According to LAK on r²SCAN geometries, an In atom (with a share of the trapped electrons; neighbours O at 2.17, 2.19, 2.19 and 2.27 Å; nearest metal In at 2.99 Å; 1.89 Å from the defect) at an O vacancy with one H 2.9 Å away (charge -1; as H on metal; the missing O was bonded to 3 In and 1 Zn; the metals nearest to the vacant site are In at 1.9 Å, In at 2.1 Å, Zn at 2.2 Å, In at 2.2 Å and In at 3.6 Å) in amorphous mixed oxide of indium, gallium and zinc in the atomic proportions 4:1:1 (remark: such values missed their lab check, which had only other elements; a learned potential made the glass; it may ionize in a larger cell; metals trap two of the electrons, and in HSE06 such forms are almost never as stable as charge +1) has a C_Q(¹¹⁵In) of 235 MHz and a η (EFG) of 0.60.

At the RPBE//r²SCAN+rVV10 level, the reaction O-Ni(acac)* + HCOOH → O-Ni(O2CH)* + Hacac (co-reactant's ligand exchange; following O-H* + Ni(acac)2 → O-Ni(acac)* + Hacac; the grafted Ni is bonded to one O and one OH of the surface) on α-cristobalite SiO2(101) with 4.9 single silanols per nm² (1.63 nm² cell) (remark: r2SCAN+rVV10 missed its lab check on barriers) shows an activation barrier relative to the adsorbed state of 1.18 eV, a TS energy vs. separated reactants of 0.71 eV, a reverse barrier height with respect to the products in their adsorbed state of 0.09 eV and an overall kinetic barrier for reaction and desorption (largest cumulative climb between any state and a later one) of 1.18 eV.

At the ωB97M-V/C-PCM//B3LYP-D4 with no outer waters and a literature proton hydration energy level, the aqueous equilibrium [La(C2H4NO2)(H2O)8]²⁺ ⇌ [La(C2H4NO2)(OH)(H2O)7]⁺ + H⁺ (ligand, in any protonation state: glycinate) (remark: the same calculation in ωB97M-V/SMD missed its lab check) shows a −log K$_a$ at 25 °C of 8.4.

According to HISS, interstitial Mo in α-Al2O3 [R-3c] (net spin 2 μB at charge +4 and 3 μB at charge +3) (remark: the same atoms are lower as another defect; an unsure charge correction; such values missed their lab check) has a vertical luminescence energy for conduction-band electron capture, initial defect charge +4 of 6.29 eV, a vertical absorption energy for exciting an electron from the defect at charge +3 to the conduction band of 8.73 eV, a classical (Franck-Condon) emission energy for radiative hole capture at charge +3 of 0.72 eV and a vertical photoionisation energy for hole release from charge state +4 of 3.16 eV.

According to HSE06, Si on the Hf sublattice at the (110) twin boundary of monoclinic HfO$_2$ (charge 0, one solute atom per 1.15 nm²) (remark: not checked against measurements; the cut leaves faces that lie above the crystal's plain ones) has a Rice-Wang ΔW$_{sep}$ per solute, most favorable free-surface site on either side of the fracture (< 0 embrittling) of -0.96 eV.

According to r2SCAN, a Br atom occupying an O lattice site in β-Ga$_2$O$_3$ [C2/m, #12] (charge +1, on the O site with 3 Ga at 1.84 to 1.94 Å) (remark: such values missed their lab check) has an O 1s initial-state CLS (binding-energy scale, perfect-crystal reference) of one atom at a distance of 3.2 Å from the defect centre of 0.49 eV.

According to DD-RSH-CAM, a Mo atom occupying a Nb lattice site in ζ-Nb$_2$O$_5$ (remark: a charge may not be stable) has a lowest value of q among the stable charge states of -3 e.

At the r²SCAN ΔSCF on r²SCAN+rVV10 geometries level, an O atom (bonded to C and Si, and to Mo of the surface; one of 3 alike) of intact adsorbed Si(nPr)(OMe)3 on bare Mo(110) (coverage 0.65 per nm²) (remark: its lab check passed, but had no case like this; at best metastable, as a reacted form is lower) shows an O 1s core-level binding energy relative to E$_F$ (calibrated against one experimental peak) of 533.52 eV.

At the optB88-vdW//rev-vdW-DF2 level, the reaction SiI3OCH(CH3)2* → SiI2OCH(CH3)2* + I* on Si/Ti-terminated C54-TiSi2(131) (axes a < b < c) (remark: not checked against measurements; an adsorbate has partly split) shows an energy of reaction with all species adsorbed separately of -1.28 eV.

At the r²SCAN ΔSCF on r²SCAN+rVV10 geometries level, a C atom (in C4H12NSi; bonded to 3 H and N; one of 2 alike) of the adsorbed product of the step N-H* + SiMe2(NMe2)2 → N-SiMe2(NMe2)* + HNMe2 on β-Si3N4(0001) with 6.0 NH2 and 6.0 NH per nm² (coverage 0.67 per nm²) (remark: not checked against measurements; the product may have lower forms) shows a C 1s BE shift (initial-state only, vs. C bound to 3 H and N in (Me2N)2SiMe2 gas) of -0.14 eV.

At the HSE06-D3(BJ)//r²SCAN+rVV10 level, the reaction ZrCp(NMe2)3 → Zr(C5H5)(NMe2)2* + NMe2* (dissociative adsorption) on clean Si(100) with a buckled-dimer p(2×2) reconstruction (1.18 nm² cell) (remark: its k-points omit Γ, so the gap may be too wide) shows a computed electronic gap of the thin slab model with its surface states prior to the reaction step of 0.80 eV, a highest occupied level of the slab relative to the vacuum level before the reaction of -5.50 eV, an E$_{LUMO}$ − E$_{vac}$ of the slab before reaction of -4.70 eV and a computed electronic gap of the thin slab model with its surface states after reaction and before any product desorbs of 0.99 eV.

At the TASK level, interstitial H near the interface of amorphous HfO2 on amorphous Al2O3 (1.1 Å into the amorphous Al2O3 from interface 1, bonded to 1 O at charge +1, bonded to 1 Al + 1 Hf at charge -1) (remark: one site in one model; its depth differs with its charge; the same calculation in HSE06 missed its lab check) shows an effective correlation energy U_eff at charge state 0 of -3.42 eV.

At the r²SCAN+rVV10 + harmonic transition-state theory on rescaled rev-vdW-DF2 geometries and vibrations level, inward hopping of N at the Sc termination of ScSi(010) (axes c < a < b, the most weakly bound atom of an adsorbed layer of 10.3 N atoms/nm² (6 per cell), with the others left on the surface, from its most stable site up to 2.15 Å deep to that 2.15 to 4.3 Å deep) (remark: not checked against measurements) shows a decimal logarithm of the rate constant k in reciprocal seconds at 200 °C of -3.3, a decimal logarithm of the rate constant k in reciprocal seconds at 300 °C of -0.4 and a decimal logarithm of the rate constant k in reciprocal seconds at 400 °C of 1.6.

At the binary-encounter-Bethe (BEB) theory on G0W0 levels//ωB97X-D3(BJ) level, gaseous V(iPr)Cl3 (name: trichloro(isopropyl)vanadium) (remark: not checked against measurements) shows an electron-impact ionization rate constant (Maxwellian EEDF, T$_e$ = 2 eV) of 4.1e-16 m³/s, an electron-impact ionization rate constant (Maxwellian EEDF, T$_e$ = 3 eV) of 3.9e-15 m³/s, an electron-impact ionization rate constant (Maxwellian EEDF, T$_e$ = 5 eV) of 2.8e-14 m³/s and an electron-impact ionization rate constant (Maxwellian EEDF, T$_e$ = 10 eV) of 1.5e-13 m³/s.

According to LAK on r²SCAN geometries, an O atom (bonded to 3 Ga at 1.85 to 2.10 Å) (the higher in coupling of 2 such) in amorphous In-Ga-O with In:Ga = 1:5 (defect-free, quenched sample 6) (remark: such values missed their lab check; a learned potential made the glass) has a nuclear quadrupole coupling constant C_Q of ¹⁷O of 4.11 MHz.

At the HSE06 level, F on N's site next to Mn on Ga's site in wurtzite GaN [P63mc] (charge +2, spin 2, about Cs symmetry, nucleus: Mn with 3 N at 1.90 to 1.92 Å and 1 F at 2.29 Å, part of the defect and with the most spin) shows a Voronoi spin population of the atom of 3.883 electrons, a local s-channel spin population (PAW-sphere projection) of 0.048 electrons, a l = 1 component of the spin population in the atom's PAW sphere of 0.039 electrons and an integrated d spin density inside the atomic PAW sphere of 3.692 electrons.

According to HSE06, a Sb atom occupying an In lattice site in InAl$_3$P$_4$ [P$\bar{4}$3m, #215] (an ordered alloy) has a highest stable charge state of 2 e.

According to r²SCAN + Landauer transport, F at the (11-24)[1-100] symmetric tilt grain boundary in hcp Ru (substituting for Ru, 1.55 solute atoms per nm²) (remark: this method missed its lab check on pure metals' clean boundaries; may not be converged) has an increase in resistance-area product over the clean boundary of 0.034 fΩ m², a resistance-area product of 0.776 fΩ m², a mean electron reflectance of 57.8 % and an area-normalised Landauer conductance, G/A of 0.7445 ×10¹⁵ S/m².

According to PBEsol on r²SCAN geometries, Ir migration by the vacancy mechanism in WSi2 [I4/mmm] (on W's site, paired with a vacancy of W) (remark: not checked against measurements; an upper bound; activation energies built on it missed their lab check) has a barrier to migration parallel to the (001) plane of 6.64 eV, an upper bound on the migration barrier for three-dimensional diffusion of 8.91 eV and an E$_{saddle}$,max (solute hops) − E$_{min}$ (solute–vacancy pair) of 4.21 eV.